DFT results

LaPt$_2$ZnSi (space group P4/nmm) by vdW-DF2 → density of states within about 0.2 eV of the Fermi level 0.746 states/eV per atom
RhCo$_2$ (space group P4/nmm), (100) face, 10.3 Å thick by DFT (PBEsol) → density of states within about 0.2 eV of the Fermi level 1.365 states/eV per atom, spin polarisation near the Fermi level -30.61 %, largest spin moment on one atom 1.904 μB
V$_3$Cu (space group Cmmm), (010) face, 9.7 Å thick by HISS → density of states within about 0.2 eV of the Fermi level 0.665 states/eV per atom
Zr$_5$Ru$_4$Ni (space group P4/mmm), (110) face, 6.8 Å thick by DFT (PBEsol) → density of states within about 0.2 eV of the Fermi level 0.759 states/eV per atom
Mo4Cr5 (space group I4/mmm) by HSE06 hybrid DFT → density of states within about 0.2 eV of the Fermi level 0.427 states/eV per atom
Sr3Mg2Zn7 (space group C2/m), (100) surface, 9.3 Å film by SG4 → density of states within about 0.2 eV of the Fermi level 0.587 states/eV per atom
Zr$_5$Zn (space group P4/mmm), (110) face, 6.7 Å thick by HSE06 hybrid DFT → density of states within about 0.2 eV of the Fermi level 1.144 states/eV per atom
NbMo$_4$ (space group Fmmm), (010) face, 4.5 Å thick by DFT (PBEsol) → density of states within about 0.2 eV of the Fermi level 0.930 states/eV per atom
Hf3V2S10 (space group C2/m), sheet, 2 layers by r2SCAN+D3(BJ) → density of states within about 0.2 eV of the Fermi level 0.311 states/eV per atom, spin polarisation near the Fermi level 89.78 %, largest spin moment on one atom 1.180 μB
MgAu3Zn4 (space group C2/m), (010) surface, 5.5 Å film by BEEF-vdW → density of states within about 0.2 eV of the Fermi level 0.374 states/eV per atom
BaMgCu$_2$ (space group R$\bar{3}$m) by HSE06 hybrid DFT → density of states within about 0.2 eV of the Fermi level 0.495 states/eV per atom, mean Fermi velocity 6.240 10⁵ m/s
FeNiSe4 (space group C2/m), sheet, 2 layers by r2SCAN+rVV10 → density of states within about 0.2 eV of the Fermi level 0.454 states/eV per atom, spin polarisation near the Fermi level -52.98 %, largest spin moment on one atom 1.977 μB
Co$_6$Cu (space group C2/m) by HSE06 hybrid DFT → density of states within about 0.2 eV of the Fermi level 0.277 states/eV per atom, spin polarisation near the Fermi level -23.93 %, largest spin moment on one atom 2.097 μB
ZrTi$_2$SnSe$_8$ (space group C2/m), 2D form, 2L by HSE06+D3(BJ) (remark: doubtful: the cells may differ in a second way, such as a distortion that only some of them made, so their differences needn't come from the stated change) → density of states within about 0.2 eV of the Fermi level 0.062 states/eV per atom
ZrTa$_3$Ga$_2$ (space group Fmm2), (110) face, 4.5 Å thick by r2SCAN meta-GGA → density of states within about 0.2 eV of the Fermi level 0.719 states/eV per atom
strontium nickelate (SrNiO$_3$) (space group Pnma), (001) face, 8.0 Å thick by DFT (PBEsol) → density of states within about 0.2 eV of the Fermi level 0.854 states/eV per atom, spin polarisation near the Fermi level -68.02 %, largest spin moment on one atom 0.371 μB
TiRh$_2$Al (space group I4/mmm) by r2SCAN meta-GGA → density of states within about 0.2 eV of the Fermi level 0.328 states/eV per atom, mean Fermi velocity 5.408 10⁵ m/s
Ti$_2$Nb$_3$N$_5$ (space group C2/m), (010) face, 6.5 Å thick by BLYP → density of states within about 0.2 eV of the Fermi level 0.599 states/eV per atom
Zr$_2$ZnIn (space group I4/mmm), (100) face, 8.7 Å thick by DFT-LDA → density of states within about 0.2 eV of the Fermi level 0.951 states/eV per atom
CuInGa3 (space group P21/m), (010) surface, 7.8 Å film by BEEF-vdW → density of states within about 0.2 eV of the Fermi level 0.389 states/eV per atom
HfV$_3$In$_2$C$_2$ (space group P3m1) by r2SCAN meta-GGA → density of states within about 0.2 eV of the Fermi level 0.644 states/eV per atom
ScCo4Sb2 (space group P42/mnm), (100) surface, 10.9 Å film by DFT (PBEsol) → density of states within about 0.2 eV of the Fermi level 1.235 states/eV per atom, spin polarisation near the Fermi level -46.49 %, largest spin moment on one atom 1.790 μB
Nb2CuAl3 (space group P63/mmc), (10-10) surface, 4.4 Å film by mBEEF → density of states within about 0.2 eV of the Fermi level 0.824 states/eV per atom
Mo2RhNi (space group I4/mmm), (100) surface, 5.6 Å film by DFT-LDA → density of states within about 0.2 eV of the Fermi level 1.364 states/eV per atom